DFT results

harmonic transition-state theory on RPBE//rev-vdW-DF2 predicts that the elementary step Ru(cyclo[C(CHCH₃)CHCHCHCHCH])(ads) → Ru(ads) + cyclo[C(CHCH₃)CHCHCHCHCH](ads) on the Ru(0001) surface (remark: an adsorbate's ring lies on the surface, and has nearly left its metal) has a base-10 logarithm of the forward reaction rate constant in s⁻¹ at 200 °C of 7.9, a base-10 logarithm of the forward reaction rate constant in s⁻¹ at 300 °C of 8.7 and a base-10 logarithm of the forward reaction rate constant in s⁻¹ at 400 °C of 9.2.
harmonic transition-state theory on r²SCAN+rVV10//rev-vdW-DF2 gives the reaction Ir(C2H4)2(acac)* → Ir(CH3C(O)CC(CH3)O)(C2H4)2* + H* on Ir(211) precovered with 1.6 acac per nm² (1.82 nm² cell, acac: acetylacetonate) (remark: the same calculation in rev-vdW-DF2 missed its lab check on clean surfaces' barriers; the layer has a lower arrangement that the search missed; the layer rearranges into a higher form than its reference, and a lower one may exist; the search may have missed a lower arrangement of the layer; may be too fast, as any rise to the separated fragments isn't counted) a base-10 logarithm of the forward reaction rate constant in s⁻¹ at 200 °C of 5.5, a base-10 logarithm of the forward reaction rate constant in s⁻¹ at 300 °C of 6.6, a base-10 logarithm of the forward reaction rate constant in s⁻¹ at 400 °C of 7.4 and a log10 of the probability of reaction per impinging gas molecule at 300 °C, provided the layer does not block it of 0.0.
harmonic transition-state theory on optB88-vdW//rev-vdW-DF2 gives the reaction Rh(cod)(Cp)* + O* → Rh(Cp)* + cyclo[CH(O)CH2CH2CHCHCH2CH2CH]* on Rh(111) precovered with 5.1 O per nm² (1.57 nm² cell, cod: 1,5-cyclooctadiene) (remark: the same calculation in rev-vdW-DF2 missed its lab check on clean surfaces' barriers; the barrier may be too high, as the path starts above the reactants' lowest state; only an estimate, as no saddle converged; may be too fast, as any rise to the separated fragments isn't counted) a log10 of the forward rate constant in s⁻¹ at 200 °C, per site at unit coverages of -17.2, a log10 of the forward rate constant in s⁻¹ at 300 °C, per site at unit coverages of -12.0 and a log10 of the forward rate constant in s⁻¹ at 400 °C, per site at unit coverages of -8.3.
harmonic transition-state theory on rev-vdW-DF2 gives the elementary step SiF₃* → SiF₂* + F* on the Si-terminated ZrSi₂(021) surface, axes c < a < b (remark: this method missed its lab check on barriers; the barrier may be too low, as DFT didn't follow the whole path) a base-10 logarithm of the forward reaction rate constant in s⁻¹ at 200 °C of 2.1, a base-10 logarithm of the forward reaction rate constant in s⁻¹ at 300 °C of 4.1, a base-10 logarithm of the forward reaction rate constant in s⁻¹ at 400 °C of 5.4 and a log10 of the backward rate constant in site⁻¹ s⁻¹ at 300 °C and unit coverages of 4.3.